First-principles data

formula  symmetry  case  functional  remark  computed smallest direct gap [eV]
SnZnBeSiP4  I-4, no. 82  at the lattice parameters of BeCdSnSiP4  HSE06 hybrid DFT  -  2.137
Sn2SrBaSe4  P2/m, no. 10  -  HSE06 hybrid DFT  -  1.607
ordered Ga0.5Al0.5O  R-3m, no. 166  -  HSE06 hybrid DFT  doubtful  1.112
Mg2BaS3  P-3m1, no. 164  -  OFR2  -  2.183
AlGa2P2Sb  I-4m2, no. 119  under 3 GPa  HSE06 hybrid DFT  -  1.369
KB2BiO6  R-3, no. 148  -  HSE06 hybrid DFT  -  3.789
BaY2O4  Cmcm  -  HSE06 hybrid DFT  -  4.456
NaClF  I4/mmm, no. 139  -  PBEsol+D3(BJ)  -  1.906